We ran r2SCAN meta-GGA on Fe2Ni3 (C2/m) and found that its E_f is -0.07 eV atom⁻¹.

We ran r2SCAN+rVV10 on C5H12MgN2O9 (No. 2) and found that its E_f is -1.01 eV atom⁻¹.

We ran r2SCAN meta-GGA on MgCa4Sr3 (No. 123) and found that its E_f is 0.00 eV atom⁻¹.

When Zn3Pt12Rh (No. 123) is calculated with r2SCAN meta-GGA, the E_f is -0.29 eV atom⁻¹.

When BaGeS3 (No. 14) is calculated with r2SCAN+rVV10, the E_f is -1.31 eV atom⁻¹.

When NiLi3NaTeO6 (No. 5) is calculated with r2SCAN+U, the E_f is -1.81 eV atom⁻¹.

When CoAgAl2 (P4/mmm) is calculated with r2SCAN meta-GGA, the E_f is -0.29 eV atom⁻¹.

We ran r2SCAN+U on Ti7MnSr5Ba3O24 (No. 8) and found that its E_f is -3.32 eV atom⁻¹.

We ran r2SCAN meta-GGA on CaGdPt2 (P4/mmm) and found that its E_f is -1.10 eV atom⁻¹.

When PdSrTe (No. 109) is calculated with r2SCAN+rVV10, the E_f is -1.26 eV atom⁻¹.

When InCaF3 (No. 160) is calculated with r2SCAN meta-GGA, the E_f is -3.19 eV atom⁻¹.

When AlGaCa2O5 (No. 36) is calculated with r2SCAN meta-GGA, the E_f is -2.91 eV atom⁻¹.

When PbMoB2O6 (No. 148) is calculated with r2SCAN+U, the E_f is -2.23 eV atom⁻¹.

When Nb3GaBa4O12 (No. 229) is calculated with r2SCAN meta-GGA, the E_f is -3.01 eV atom⁻¹.

When AgLaCaGe (No. 216) is calculated with r2SCAN meta-GGA, the E_f is -0.60 eV atom⁻¹.

When Heusler AlMnPd2 (No. 225) is calculated with r2SCAN meta-GGA, the E_f is -0.72 eV atom⁻¹.